Computed values

[r²SCAN+U and HSE06] CuNiO7P2 (space group C2, No. 5) (remark: signs depend on the cell's orientation): piezoelectric matrix element e34 (stress-charge form) = -1.41 C/m2, piezoelectric matrix element e36 (stress-charge form) = -0.19 C/m2
[r2SCAN] ScZr3Sb2 (space group I4mm), at 300 K: median speed of heat-carrying phonons along the highest-κ direction = 1.8 km s⁻¹, median heat-carrier lifetime in the most thermally conductive direction = 9.0 ps
[r2SCAN] GaHoO3 (space group Pnma, No. 62): electron Fröhlich parameter αe = 1.71, electron polaron binding energy = 125 meV, polaron effective mass m*p (electron) = 0.60 m_0, hole–LO-phonon Fröhlich coupling αh = 4.32, hole polaron binding energy = 332 meV, average energy of the polar longitudinal-optic modes = 72 meV
[r2SCAN] Gd5Lu3O12 (space group I212121, No. 24): specific heat at constant volume at 298 K = 0.273 J/g·K